{"compound": "rock salt BaS (100)", "method": "r²SCAN+rVV10", "valence band maximum below the vacuum level [eV]": 4.44, "observed": "BaS (cubic, Fm-3m): ionisation energy 4.9 eV (298 K, photoelectric threshold)"}
{"compound": "CdAlSbTe (11-20)", "space_group": "#160", "method": "r2SCAN", "valence band maximum below the vacuum level [eV]": 4.58}
{"compound": "YVO₄ (100)", "space_group": "#141", "method": "r2SCAN", "valence band maximum below the vacuum level [eV]": 7.57}
{"compound": "CaSc2Te4", "space_group": "P2/m", "system": "(111) surface", "method": "r²SCAN+rVV10", "valence band maximum below the vacuum level [eV]": 5.11}
{"compound": "Ba(ClO3)2", "space_group": "Fdd2", "system": "(010) surface", "method": "r2SCAN", "valence band maximum below the vacuum level [eV]": 7.44}
{"compound": "BaICl (001)", "space_group": "#62", "method": "r²SCAN+rVV10", "valence band maximum below the vacuum level [eV]": 6.80}
{"compound": "NiAsO₃ (010)", "space_group": "#14", "method": "r²SCAN+U", "valence band maximum below the vacuum level [eV]": 6.00}
{"compound": "FeZrNbO₆ (110)", "space_group": "#102", "method": "r²SCAN+U", "valence band maximum below the vacuum level [eV]": 7.25}
{"compound": "Ba(BrO3)2·H2O", "space_group": "C2/c", "system": "(20-1) surface", "method": "r2SCAN", "valence band maximum below the vacuum level [eV]": 7.31}
{"compound": "LiMgAlH₆ (03-32)", "space_group": "#150", "method": "r2SCAN", "valence band maximum below the vacuum level [eV]": 5.82}
{"compound": "Sb₂Se₂S (100)", "space_group": "#62", "method": "r²SCAN+rVV10", "valence band maximum below the vacuum level [eV]": 5.44}
{"compound": "P₄O₇Se (01-1)", "space_group": "#2", "method": "r²SCAN+D4", "valence band maximum below the vacuum level [eV]": 6.65}
{"compound": "BaSb₂O₆ (0001)", "space_group": "#162", "method": "r2SCAN", "valence band maximum below the vacuum level [eV]": 4.65}
{"compound": "TlPt₂S₃ (0001)", "space_group": "#164", "method": "r2SCAN", "valence band maximum below the vacuum level [eV]": 5.20}
{"compound": "Mn₃Si₂Se₆ (0001)", "space_group": "#163", "method": "r2SCAN", "valence band maximum below the vacuum level [eV]": 5.35}
{"compound": "Ca2PH", "space_group": "R-3m", "system": "(0001) surface", "method": "r2SCAN", "valence band maximum below the vacuum level [eV]": 3.27}
{"compound": "scheelite-type SrMoO4", "space_group": "I41/a", "system": "(001) surface", "method": "r2SCAN", "valence band maximum below the vacuum level [eV]": 7.40}
{"compound": "Li₂Te (10-11)", "space_group": "#194", "method": "r2SCAN", "valence band maximum below the vacuum level [eV]": 4.16}
{"compound": "LiHgAsO₄ (100)", "space_group": "#82", "method": "r2SCAN", "valence band maximum below the vacuum level [eV]": 7.75}
{"compound": "ScAsTe", "space_group": "Pnma", "system": "(101) surface", "method": "r2SCAN", "valence band maximum below the vacuum level [eV]": 4.41}
{"compound": "ordered MgSn₀.₅Ge₀.₅N₂ (102)", "space_group": "#121", "method": "r2SCAN", "valence band maximum below the vacuum level [eV]": 5.28}
{"compound": "dreyerite (BiVO₄)", "system": "(100) surface", "method": "r2SCAN", "valence band maximum below the vacuum level [eV]": 7.67}
{"compound": "Y2Se3", "space_group": "Fddd", "system": "(100) surface", "method": "r²SCAN+rVV10", "valence band maximum below the vacuum level [eV]": 5.47}
{"compound": "BaAuO2", "space_group": "C2/m", "system": "(110) surface", "method": "r2SCAN", "valence band maximum below the vacuum level [eV]": 2.72}